DFT results

The band of the Si-O stretch of OH bonded to Si (mixed with the bend of OH bonded to Si; motion of the slab's own bonds; the lower in wavenumber of 2 such; 2 modes per cell) at the reacting site after the step Ru(chd)(CO)3 → Ru(chd)(CO)2* + CO (chd = 1,3-cyclohexadiene) on SiO2(101) (α-cristobalite, 4.9 single silanols/nm²) (computational cell 1.6 nm² in area) was studied in r²SCAN+rVV10 (remark: the product may have lower forms), where its mean length of the stretching bonds equals 1.628 Å, its Cartesian force constant between the bond's two atoms (along the bond) equals 26.6 eV/Å² and its share of the named motion in the band equals 53 %.
lanthanum-doped ZrO2 in the polar Pca2_1 phase, La on 12.5% of cation sites with compensating V_O on 3.12% of O sites (on a (111) polar-phase template at 0% epitaxial strain, in its own energetically favored orientation, one Zr28La4O62 quasirandom configuration) was studied in r²SCAN+rVV10 (remark: not checked against measurements; the polar phase is strongly distorted; the best-oriented polar phase is strongly distorted), where its energy relative to the polar Pca21 film equals 0.0 meV per formula unit.
Within HSE06, S on O's site in HfZrO4 (P21) (an ordered alloy, on the 2a site with 2 Zr + 1 Hf + 1 O neighbours at a mean 2.21 Å) (remark: an unsure finite-size correction; a charge may not be stable; the host's gap may be too narrow) is found to have a transition level above valence band (+6/+2) of 1.56 eV and a transition level below conduction band (+6/+2) of 4.18 eV.
A boron–chlorine defect pair (BSi–ClC) in 4H-SiC (4H polytype, charge +1, spin 1/2, on the hexagonal site of C and the quasi-cubic site of Si, about C1 symmetry, nucleus: Si with 4 C at 1.87 to 1.90 Å, 3.14 Å from the atom with the most spin) was studied in HSE06, where its net spin on the atom (in its Voronoi cell) equals 0.013 electrons, its net s spin on the atom (in its PAW sphere) equals 0.003 electrons, its net p spin on the atom (in its PAW sphere) equals 0.003 electrons and its net d spin on the atom (in its PAW sphere) equals 0.002 electrons.